DFT results

At the r²SCAN on r²SCAN+rVV10 geometries level, a surface Hf atom (bonded to 5 O and F, and to Cl of the adsorbate; 3.4 Å below the adsorbate-free surface's top heavy atom) beside intact adsorbed SiCl4 on amorphous HfO2 with 6.7 F per nm² (coverage 0.84 per nm²) (remark: one small patch, and a learned potential made the glass; the surface is metastable, as it has a lower form; at best metastable, as a reacted form is lower) shows a ground-state QTAIM charge of Hf of 2.63 e and a Hf Bader charge (core-hole state, incl. hole charge) of 2.77 e.